Calculated properties

We ran HISS + transition-state theory with a kT/h prefactor on a regular Si-Si bond near the interface of nitrided SiO2 on Si(001) (1.2 Å into the Si from interface 1, total charge 0, reaction: Si-Si + H2 → Si-H + H-Si) (remark: one path at one site in one model; not checked against measurements) and found that its log10 of the ZPE-corrected forward rate constant in s⁻¹ at 125 °C is -17.1, its log10 of the ZPE-corrected forward rate constant in s⁻¹ at 400 °C is -4.6, its common logarithm of the zero-point-corrected back-reaction rate in s⁻¹ at 125 °C is -4.4 and its common logarithm of the zero-point-corrected back-reaction rate in s⁻¹ at 400 °C is 2.9.
We ran r2SCAN+rVV10 + transition-state theory with a kT/h prefactor on a Si dangling bond (backed by two Si and one Ge, a model of the Pb1 centre) near the interface of SiO₂ on Si₀.₇₅Ge₀.₂₅(001) pseudomorphic to Si (1.0 Å into the Si0.75Ge0.25 from interface 1, total charge 0, reaction: Si-H + H2O → Si-OH + H2) (remark: one path at one site in one model; not checked against measurements) and found that its log10 of the ZPE-corrected forward rate constant in s⁻¹ at 125 °C is -11.2 and its log10 of the ZPE-corrected forward rate constant in s⁻¹ at 400 °C is -1.1.
When a Si dangling bond back-bonded to three O atoms near the interface of SiO₂ on the polar (0001) and (000-1) faces of 4H-SiC (4.6 Å into the amorphous SiO2 from interface 1, the Si face, (0001), of 4H-SiC against SiO2, total charge 0, reaction: Si-H + HF → Si-F + H2) is calculated with r2SCAN + transition-state theory with a kT/h prefactor (remark: one path at one site in one model; not checked against measurements), the log10 of the ZPE-corrected forward rate constant in s⁻¹ at 125 °C is -5.4, the log10 of the ZPE-corrected forward rate constant in s⁻¹ at 400 °C is 2.3, the common logarithm of the zero-point-corrected back-reaction rate in s⁻¹ at 125 °C is -21.8 and the common logarithm of the zero-point-corrected back-reaction rate in s⁻¹ at 400 °C is -7.4.
We ran HSE06 + transition-state theory with a kT/h prefactor on three-coordinated Si defect (2 × Si, 1 × O neighbors) near the interface of Si(001) with HfSiO₄ (0.6 Å into the Si from interface 2, the lower (001) face of Si against HfSiO4, total charge +1, reaction: Si-H + H in a bond of the channel → bare Si + H2) (remark: one path at one site in one model; this method missed its lab check) and found that its log10 of the ZPE-corrected forward rate constant in s⁻¹ at 125 °C is -6.2, its log10 of the ZPE-corrected forward rate constant in s⁻¹ at 400 °C is 1.8, its common logarithm of the zero-point-corrected back-reaction rate in s⁻¹ at 125 °C is 3.0 and its common logarithm of the zero-point-corrected back-reaction rate in s⁻¹ at 400 °C is 7.3.